Relaxed structures from a DFT study of interstitial Cu at the threading edge (a-type) dislocation in ZnO (P63mc)

They can include metastable forms and reference structures, such as a clean host or a free molecule. Learned potentials proposed many of the starting structures, and made any amorphous part.

The defect in the perfect supercell (CuO336Zn336, charge +3, net moment 0.9 μB), relaxed in r2SCAN:
673
Lattice="17.7938 -19.6126 0 21.0291 19.6126 0 0 0 10.4225" pbc="T T T"
Zn 22.675 -14.938 0.003
Zn 11.305 -12.132 -0.001
Zn 1.634 -0.956 0.013
Zn 33.953 -0.957 0.015
Zn 3.27 1.868 0.003
Zn 32.316 1.869 0.004
Zn 30.706 4.675 0.005
Zn 17.791 15.869 0.023
Zn 21.03 15.869 0.022
Zn 17.818 -17.76 0.114
Zn 16.176 -14.947 0.087
Zn 19.459 -14.926 0.059
Zn 37.205 -0.954 0.11
Zn 35.562 1.852 0.115
Zn 33.923 4.686 0.061
O 14.559 -6.541 1.949
O 17.794 -6.541 1.949
O 21.031 -6.537 1.949
O 12.944 -3.738 1.947
O 16.177 -3.738 1.946
O 19.411 -3.737 1.947
O 22.645 -3.736 1.948
O 11.33 -0.935 1.95
O 14.562 -0.934 1.947
O 17.794 -0.933 1.946
O 21.026 -0.933 1.948
O 12.949 1.87 1.949
O 16.179 1.87 1.948
O 19.409 1.871 1.948
O 22.638 1.871 1.95
O 19.425 -14.943 2.032
O 22.658 -14.942 1.981
O 11.316 -12.142 1.977
O 14.543 -12.137 1.962
O 17.81 -12.136 1.961
O 21.037 -12.141 1.975
O 24.272 -12.14 1.96
O 9.701 -9.341 1.958
O 12.935 -9.34 1.956
O 16.177 -9.345 1.958
O 19.418 -9.338 1.956
O 22.652 -9.339 1.956
O 25.886 -9.34 1.953
O 8.087 -6.54 1.954
O 11.322 -6.539 1.95
O 24.265 -6.538 1.951
O 27.5 -6.54 1.954
O 30.735 -6.543 1.959
O 6.473 -3.74 1.959
O 9.709 -3.738 1.951
O 25.879 -3.737 1.952
O 29.113 -3.739 1.96
O 32.348 -3.746 1.974
O 1.626 -0.958 1.989
O 33.96 -0.959 1.99
O 4.86 -0.938 1.974
O 8.096 -0.936 1.956
O 24.258 -0.934 1.951
O 27.491 -0.935 1.958
O 30.726 -0.938 1.975
O 3.27 1.876 1.979
O 6.492 1.87 1.964
O 9.72 1.87 1.953
O 25.867 1.871 1.954
O 29.095 1.871 1.965
O 32.317 1.876 1.98
O 8.099 4.672 1.96
O 11.332 4.672 1.952
O 14.563 4.673 1.95
O 17.794 4.673 1.95
O 21.024 4.674 1.951
O 24.256 4.674 1.953
O 27.488 4.674 1.961
O 30.724 4.67 1.982
O 33.959 4.668 2.034
O 9.712 7.472 1.954
O 12.946 7.475 1.952
O 16.178 7.476 1.953
O 19.41 7.477 1.953
O 22.641 7.477 1.953
O 25.874 7.475 1.955
O 29.11 7.472 1.961
O 11.326 10.271 1.954
O 14.562 10.277 1.957
O 17.794 10.28 1.959
O 21.026 10.281 1.959
O 24.258 10.278 1.957
O 27.495 10.272 1.955
O 16.179 13.084 1.97
O 19.41 13.088 1.973
O 22.642 13.084 1.969
O 25.88 13.07 1.959
O 17.797 15.898 2.002
O 21.024 15.898 2.001
O 24.267 15.867 1.973
O 17.814 -17.755 2.106
O 16.176 -14.935 2.074
O 37.205 -0.879 2.095
O 35.566 1.858 2.107
Zn 14.533 -15.86 2.644
Zn 17.822 -15.859 2.64
Zn 21.067 -15.878 2.627
Zn 12.924 -13.051 2.616
Zn 19.43 -13.05 2.616
Zn 22.666 -13.067 2.597
Zn 16.177 -13.003 2.566
Zn 11.314 -10.262 2.59
Zn 14.55 -10.251 2.587
Zn 17.803 -10.251 2.587
Zn 21.04 -10.261 2.589
Zn 24.273 -10.269 2.584
Zn 27.504 -10.273 2.581
Zn 9.705 -7.469 2.581
Zn 12.939 -7.463 2.579
Zn 16.177 -7.464 2.579
Zn 19.415 -7.462 2.579
Zn 22.649 -7.467 2.579
Zn 25.882 -7.472 2.58
Zn 29.114 -7.476 2.583
Zn 4.864 -4.681 2.591
Zn 8.096 -4.674 2.582
Zn 11.328 -4.669 2.577
Zn 14.561 -4.669 2.575
Zn 17.794 -4.668 2.575
Zn 21.028 -4.667 2.575
Zn 24.26 -4.67 2.578
Zn 27.491 -4.675 2.583
Zn 30.722 -4.682 2.591
Zn 3.264 -1.892 2.608
Zn 6.491 -1.878 2.59
Zn 9.718 -1.872 2.58
Zn 12.948 -1.87 2.575
Zn 16.178 -1.869 2.574
Zn 19.409 -1.868 2.574
Zn 22.64 -1.868 2.576
Zn 25.869 -1.871 2.581
Zn 29.096 -1.877 2.591
Zn 32.322 -1.893 2.609
Zn 1.702 0.893 2.575
Zn 4.899 0.924 2.599
Zn 8.115 0.929 2.585
Zn 11.338 0.931 2.578
Zn 14.565 0.933 2.575
Zn 17.794 0.933 2.575
Zn 21.023 0.934 2.576
Zn 24.25 0.933 2.579
Zn 27.472 0.93 2.586
Zn 30.688 0.925 2.6
Zn 33.884 0.892 2.577
Zn 6.496 3.735 2.594
Zn 9.722 3.735 2.582
Zn 12.949 3.736 2.578
Zn 16.179 3.736 2.577
Zn 19.409 3.737 2.577
Zn 22.638 3.737 2.578
Zn 25.866 3.737 2.583
Zn 29.091 3.737 2.595
Zn 32.315 3.735 2.629
Zn 8.101 6.54 2.585
Zn 11.332 6.539 2.58
Zn 14.563 6.539 2.579
Zn 17.794 6.539 2.579
Zn 21.025 6.54 2.58
Zn 24.255 6.541 2.581
Zn 27.485 6.542 2.586
Zn 30.715 6.545 2.598
Zn 12.945 9.34 2.581
Zn 16.178 9.341 2.583
Zn 19.41 9.341 2.584
Zn 22.642 9.342 2.584
Zn 25.874 9.343 2.583
Zn 29.109 9.343 2.585
Zn 14.559 12.14 2.589
Zn 17.794 12.141 2.594
Zn 21.027 12.141 2.594
Zn 24.261 12.142 2.589
Zn 27.5 12.138 2.583
Zn 16.173 14.94 2.607
Zn 19.411 14.939 2.616
Zn 22.648 14.941 2.607
Zn 21.039 17.743 2.65
Zn 35.576 -1.869 2.651
Zn 37.205 0.97 2.721
O 21.031 -15.887 4.608
O 12.945 -13.078 4.597
O 19.41 -13.076 4.596
O 22.65 -13.078 4.575
O 16.177 -12.947 4.559
O 11.323 -10.275 4.568
O 21.03 -10.273 4.567
O 24.265 -10.275 4.562
O 27.5 -10.275 4.559
O 14.551 -10.249 4.567
O 17.803 -10.248 4.566
O 9.709 -7.474 4.559
O 12.94 -7.465 4.558
O 16.177 -7.466 4.557
O 19.414 -7.463 4.557
O 22.645 -7.472 4.558
O 25.879 -7.475 4.558
O 29.113 -7.477 4.561
O 4.865 -4.682 4.569
O 8.097 -4.676 4.56
O 11.329 -4.67 4.555
O 14.562 -4.669 4.553
O 17.794 -4.668 4.553
O 21.027 -4.668 4.554
O 24.258 -4.672 4.556
O 27.49 -4.676 4.561
O 30.722 -4.682 4.569
O 3.268 -1.897 4.586
O 6.492 -1.879 4.567
O 9.719 -1.872 4.557
O 12.949 -1.87 4.553
O 16.179 -1.868 4.552
O 19.409 -1.868 4.552
O 22.639 -1.869 4.554
O 25.868 -1.873 4.559
O 29.095 -1.88 4.568
O 32.318 -1.897 4.587
O 35.602 -1.81 4.633
O 1.788 0.849 4.564
O 33.798 0.848 4.565
O 4.915 0.917 4.576
O 8.119 0.927 4.563
O 11.34 0.932 4.556
O 14.566 0.934 4.553
O 17.794 0.935 4.553
O 21.022 0.934 4.554
O 24.248 0.932 4.557
O 27.468 0.928 4.564
O 30.671 0.918 4.578
O 6.481 3.733 4.573
O 9.716 3.736 4.561
O 12.948 3.737 4.556
O 16.179 3.738 4.555
O 19.409 3.738 4.555
O 22.64 3.738 4.557
O 25.872 3.737 4.561
O 29.106 3.735 4.574
O 32.352 3.725 4.61
O 8.093 6.537 4.563
O 11.329 6.54 4.558
O 14.563 6.541 4.557
O 17.794 6.542 4.558
O 21.026 6.542 4.558
O 24.258 6.542 4.559
O 27.493 6.54 4.564
O 30.732 6.535 4.576
O 12.946 9.343 4.56
O 16.179 9.345 4.562
O 19.41 9.347 4.563
O 22.642 9.346 4.562
O 25.876 9.343 4.561
O 29.116 9.337 4.563
O 14.564 12.149 4.568
O 24.257 12.149 4.568
O 27.503 12.136 4.561
O 17.797 12.153 4.572
O 21.024 12.154 4.572
O 16.186 14.963 4.587
O 19.411 14.969 4.594
O 22.636 14.963 4.586
O 21.013 17.803 4.632
O 14.575 -15.889 4.667
O 17.783 -15.886 4.661
O 37.205 1.13 4.817
Zn 18.103 -17.799 5.123
Zn 16.18 -14.745 5.058
Zn 35.277 1.809 5.127
Zn 19.454 -14.917 5.246
Zn 22.678 -14.935 5.207
Zn 11.302 -12.128 5.204
Zn 14.515 -12.078 5.22
Zn 17.839 -12.077 5.219
Zn 21.052 -12.127 5.203
Zn 24.279 -12.137 5.194
Zn 9.697 -9.335 5.19
Zn 12.925 -9.316 5.195
Zn 16.177 -9.318 5.189
Zn 19.429 -9.314 5.194
Zn 22.656 -9.333 5.189
Zn 25.887 -9.34 5.187
Zn 30.729 -6.552 5.195
Zn 8.09 -6.542 5.188
Zn 11.32 -6.531 5.186
Zn 14.559 -6.529 5.184
Zn 17.796 -6.528 5.184
Zn 21.034 -6.529 5.185
Zn 24.265 -6.537 5.184
Zn 27.496 -6.543 5.188
Zn 32.332 -3.771 5.212
Zn 6.484 -3.748 5.194
Zn 9.713 -3.738 5.186
Zn 12.945 -3.734 5.181
Zn 16.178 -3.732 5.18
Zn 19.411 -3.732 5.181
Zn 22.644 -3.734 5.183
Zn 25.873 -3.74 5.186
Zn 29.102 -3.749 5.195
Zn 4.888 -0.954 5.204
Zn 30.698 -0.953 5.205
Zn 8.11 -0.94 5.191
Zn 11.336 -0.935 5.183
Zn 14.564 -0.933 5.181
Zn 17.794 -0.932 5.18
Zn 21.024 -0.932 5.181
Zn 24.252 -0.934 5.185
Zn 27.477 -0.94 5.192
Zn 3.362 1.868 5.239
Zn 6.528 1.869 5.204
Zn 9.734 1.87 5.189
Zn 12.954 1.87 5.183
Zn 16.18 1.871 5.182
Zn 19.408 1.871 5.182
Zn 22.634 1.871 5.184
Zn 25.854 1.871 5.19
Zn 29.058 1.87 5.205
Zn 32.225 1.868 5.241
Zn 8.108 4.673 5.192
Zn 11.336 4.673 5.185
Zn 14.565 4.673 5.183
Zn 17.794 4.674 5.183
Zn 21.024 4.675 5.184
Zn 24.252 4.675 5.186
Zn 27.479 4.675 5.193
Zn 30.705 4.677 5.208
Zn 33.93 4.694 5.248
Zn 9.715 7.472 5.188
Zn 12.947 7.474 5.186
Zn 16.179 7.476 5.186
Zn 19.41 7.477 5.186
Zn 22.64 7.477 5.187
Zn 25.871 7.476 5.189
Zn 29.103 7.475 5.195
Zn 11.325 10.268 5.188
Zn 14.562 10.276 5.189
Zn 17.795 10.279 5.192
Zn 21.026 10.279 5.192
Zn 24.258 10.277 5.19
Zn 27.495 10.27 5.19
Zn 16.178 13.079 5.2
Zn 19.411 13.083 5.206
Zn 22.643 13.08 5.2
Zn 25.886 13.061 5.194
Zn 24.284 15.842 5.211
Zn 17.796 15.89 5.225
Zn 21.026 15.89 5.224
Zn 1.671 -1.012 5.252
Zn 33.915 -1.013 5.253
Zn 37.205 -0.894 5.289
Cu 16.175 -16.878 6.174
O 16.176 -15.154 7.143
O 17.776 -17.729 7.205
O 19.439 -14.942 7.22
O 22.665 -14.941 7.184
O 14.57 -12.195 7.194
O 17.783 -12.195 7.194
O 11.315 -12.143 7.182
O 21.038 -12.142 7.181
O 24.272 -12.14 7.172
O 12.947 -9.36 7.173
O 16.177 -9.365 7.168
O 19.406 -9.359 7.173
O 9.703 -9.341 7.168
O 22.65 -9.34 7.167
O 25.886 -9.339 7.165
O 14.561 -6.55 7.162
O 8.088 -6.54 7.166
O 11.327 -6.546 7.164
O 17.792 -6.549 7.162
O 21.026 -6.545 7.163
O 24.265 -6.538 7.163
O 27.5 -6.539 7.166
O 30.735 -6.54 7.172
O 6.471 -3.738 7.172
O 9.71 -3.74 7.164
O 12.945 -3.741 7.16
O 16.177 -3.741 7.159
O 19.409 -3.74 7.159
O 22.643 -3.738 7.161
O 25.88 -3.737 7.164
O 29.116 -3.738 7.173
O 32.352 -3.738 7.189
O 1.612 -0.93 7.224
O 4.855 -0.935 7.182
O 8.094 -0.936 7.169
O 11.329 -0.936 7.162
O 14.562 -0.936 7.159
O 17.794 -0.935 7.158
O 21.025 -0.935 7.16
O 24.259 -0.934 7.163
O 27.494 -0.934 7.17
O 30.731 -0.934 7.184
O 33.973 -0.931 7.225
O 3.235 1.867 7.21
O 6.48 1.869 7.181
O 9.716 1.868 7.167
O 12.948 1.869 7.161
O 16.178 1.869 7.16
O 19.409 1.87 7.16
O 22.64 1.87 7.162
O 25.872 1.87 7.168
O 29.106 1.87 7.182
O 32.35 1.867 7.212
O 35.6 1.881 7.208
O 8.1 4.671 7.17
O 11.332 4.672 7.163
O 14.563 4.672 7.162
O 17.794 4.673 7.161
O 21.024 4.673 7.162
O 24.255 4.674 7.164
O 27.487 4.673 7.171
O 30.717 4.672 7.185
O 33.943 4.67 7.221
O 9.712 7.472 7.165
O 12.946 7.474 7.163
O 16.178 7.475 7.164
O 19.41 7.476 7.165
O 22.641 7.476 7.165
O 25.874 7.475 7.166
O 29.11 7.472 7.173
O 11.326 10.273 7.166
O 14.561 10.276 7.168
O 17.794 10.279 7.17
O 21.026 10.28 7.17
O 24.259 10.277 7.168
O 27.495 10.273 7.167
O 16.177 13.08 7.178
O 19.41 13.085 7.184
O 22.643 13.081 7.178
O 25.88 13.073 7.172
O 17.794 15.885 7.202
O 21.027 15.886 7.202
O 24.263 15.875 7.188
O 37.204 -0.939 7.253
Zn 21.083 -15.874 7.838
Zn 12.908 -13.056 7.836
Zn 16.177 -13.095 7.82
Zn 19.446 -13.055 7.835
Zn 22.668 -13.068 7.811
Zn 11.312 -10.264 7.804
Zn 14.56 -10.281 7.803
Zn 17.794 -10.281 7.802
Zn 21.041 -10.263 7.803
Zn 24.272 -10.269 7.796
Zn 27.504 -10.273 7.793
Zn 9.705 -7.469 7.793
Zn 12.943 -7.476 7.792
Zn 16.177 -7.479 7.79
Zn 19.411 -7.475 7.792
Zn 22.649 -7.468 7.792
Zn 25.882 -7.471 7.792
Zn 29.115 -7.475 7.795
Zn 4.862 -4.678 7.805
Zn 8.094 -4.673 7.794
Zn 11.329 -4.674 7.789
Zn 14.562 -4.675 7.786
Zn 17.794 -4.675 7.786
Zn 21.026 -4.672 7.787
Zn 24.26 -4.67 7.79
Zn 27.493 -4.673 7.794
Zn 30.725 -4.679 7.805
Zn 3.259 -1.883 7.824
Zn 6.486 -1.875 7.802
Zn 9.717 -1.873 7.791
Zn 12.947 -1.872 7.787
Zn 16.178 -1.872 7.785
Zn 19.409 -1.871 7.786
Zn 22.64 -1.87 7.788
Zn 25.871 -1.871 7.793
Zn 29.1 -1.875 7.803
Zn 32.327 -1.884 7.825
Zn 4.886 0.922 7.819
Zn 8.109 0.929 7.799
Zn 11.336 0.93 7.79
Zn 14.564 0.931 7.787
Zn 17.794 0.932 7.787
Zn 21.023 0.932 7.788
Zn 24.251 0.932 7.791
Zn 27.477 0.931 7.801
Zn 30.7 0.923 7.82
Zn 6.499 3.736 7.808
Zn 9.722 3.735 7.795
Zn 12.949 3.735 7.789
Zn 16.179 3.736 7.788
Zn 19.409 3.736 7.788
Zn 22.638 3.737 7.79
Zn 25.865 3.738 7.795
Zn 29.088 3.738 7.809
Zn 32.298 3.739 7.84
Zn 8.101 6.54 7.797
Zn 11.332 6.539 7.792
Zn 14.563 6.539 7.79
Zn 17.794 6.539 7.791
Zn 21.025 6.539 7.791
Zn 24.255 6.54 7.793
Zn 27.485 6.542 7.798
Zn 30.714 6.545 7.812
Zn 12.945 9.34 7.793
Zn 16.178 9.34 7.795
Zn 19.41 9.34 7.796
Zn 22.642 9.341 7.795
Zn 25.875 9.342 7.795
Zn 29.109 9.343 7.798
Zn 14.559 12.139 7.8
Zn 17.793 12.14 7.805
Zn 21.027 12.14 7.805
Zn 24.262 12.14 7.8
Zn 27.5 12.139 7.796
Zn 16.172 14.934 7.819
Zn 19.411 14.937 7.828
Zn 22.649 14.935 7.819
Zn 35.574 -1.893 7.867
Zn 1.658 0.913 7.863
Zn 33.925 0.912 7.866
Zn 21.04 17.72 7.867
Zn 14.425 -15.856 7.976
Zn 17.927 -15.854 7.976
Zn 37.203 0.832 7.993
O 21.035 -15.875 9.811
O 12.936 -13.088 9.808
O 16.177 -13.126 9.781
O 19.418 -13.087 9.807
O 22.65 -13.078 9.788
O 11.325 -10.278 9.78
O 14.563 -10.291 9.776
O 17.79 -10.291 9.776
O 21.029 -10.278 9.779
O 24.264 -10.275 9.773
O 27.501 -10.274 9.771
O 9.709 -7.474 9.771
O 12.945 -7.481 9.769
O 16.177 -7.483 9.768
O 19.409 -7.48 9.768
O 22.645 -7.474 9.769
O 25.88 -7.473 9.77
O 29.116 -7.472 9.773
O 4.856 -4.67 9.782
O 8.093 -4.673 9.771
O 11.329 -4.675 9.766
O 14.562 -4.676 9.764
O 17.793 -4.675 9.764
O 21.026 -4.673 9.765
O 24.26 -4.672 9.767
O 27.494 -4.672 9.772
O 30.731 -4.67 9.782
O 3.241 -1.867 9.798
O 6.478 -1.871 9.779
O 9.714 -1.872 9.769
O 12.947 -1.872 9.764
O 16.178 -1.871 9.763
O 19.409 -1.87 9.764
O 22.641 -1.87 9.766
O 25.874 -1.87 9.77
O 29.109 -1.871 9.78
O 32.345 -1.867 9.799
O 35.602 -1.85 9.842
O 1.61 0.943 9.832
O 4.864 0.929 9.792
O 8.099 0.93 9.776
O 11.332 0.931 9.768
O 14.563 0.933 9.765
O 17.794 0.933 9.764
O 21.024 0.933 9.766
O 24.255 0.932 9.769
O 27.488 0.931 9.777
O 30.723 0.929 9.793
O 33.976 0.942 9.834
O 6.478 3.733 9.785
O 9.714 3.735 9.772
O 12.947 3.736 9.767
O 16.178 3.737 9.766
O 19.41 3.737 9.767
O 22.641 3.737 9.768
O 25.874 3.736 9.773
O 29.109 3.735 9.786
O 32.346 3.737 9.813
O 8.092 6.536 9.775
O 11.328 6.538 9.77
O 14.562 6.54 9.769
O 17.794 6.54 9.769
O 21.026 6.541 9.769
O 24.259 6.54 9.771
O 27.494 6.538 9.776
O 30.732 6.535 9.789
O 12.944 9.342 9.771
O 16.178 9.344 9.773
O 19.41 9.345 9.774
O 22.643 9.344 9.773
O 25.878 9.342 9.773
O 29.117 9.338 9.775
O 14.561 12.146 9.779
O 17.794 12.149 9.784
O 21.027 12.15 9.783
O 24.261 12.147 9.778
O 27.501 12.14 9.773
O 16.18 14.954 9.797
O 19.411 14.956 9.806
O 22.641 14.954 9.797
O 21.014 17.762 9.842
O 14.55 -15.887 9.905
O 17.803 -15.886 9.904
O 37.204 0.948 9.919
Zn 14.552 -12.142 10.407
Zn 17.801 -12.142 10.407
Zn 21.048 -12.131 10.421
Zn 24.278 -12.137 10.405
Zn 9.7 -9.336 10.403
Zn 12.94 -9.339 10.401
Zn 16.177 -9.337 10.403
Zn 19.413 -9.338 10.401
Zn 22.653 -9.335 10.401
Zn 25.886 -9.338 10.398
Zn 8.09 -6.54 10.399
Zn 11.326 -6.539 10.395
Zn 14.561 -6.538 10.394
Zn 17.794 -6.537 10.393
Zn 21.028 -6.537 10.394
Zn 24.263 -6.537 10.396
Zn 27.497 -6.541 10.398
Zn 30.731 -6.544 10.404
Zn 6.48 -3.742 10.404
Zn 9.714 -3.74 10.396
Zn 12.946 -3.737 10.392
Zn 16.177 -3.736 10.39
Zn 19.409 -3.736 10.391
Zn 22.642 -3.737 10.393
Zn 25.875 -3.738 10.397
Zn 29.107 -3.742 10.405
Zn 32.342 -3.748 10.42
Zn 4.873 -0.944 10.42
Zn 8.103 -0.939 10.401
Zn 11.333 -0.936 10.394
Zn 14.563 -0.934 10.391
Zn 17.794 -0.934 10.391
Zn 21.024 -0.934 10.392
Zn 24.255 -0.935 10.395
Zn 27.485 -0.938 10.403
Zn 30.714 -0.944 10.421
Zn 6.495 1.866 10.41
Zn 9.722 1.867 10.398
Zn 12.949 1.869 10.394
Zn 16.179 1.869 10.392
Zn 19.409 1.87 10.393
Zn 22.638 1.87 10.394
Zn 25.866 1.869 10.399
Zn 29.092 1.867 10.412
Zn 8.105 4.671 10.405
Zn 11.334 4.671 10.397
Zn 14.563 4.672 10.395
Zn 17.794 4.673 10.394
Zn 21.024 4.673 10.395
Zn 24.254 4.673 10.398
Zn 27.482 4.673 10.406
Zn 9.714 7.473 10.398
Zn 12.946 7.474 10.397
Zn 16.178 7.474 10.397
Zn 19.41 7.475 10.398
Zn 22.641 7.475 10.398
Zn 25.872 7.475 10.4
Zn 29.103 7.476 10.406
Zn 11.325 10.271 10.398
Zn 14.56 10.274 10.401
Zn 17.794 10.275 10.403
Zn 21.027 10.276 10.403
Zn 24.26 10.275 10.402
Zn 27.495 10.273 10.4
Zn 16.175 13.074 10.414
Zn 19.411 13.074 10.417
Zn 22.646 13.074 10.414
Zn 25.884 13.07 10.404
Zn 24.273 15.865 10.419
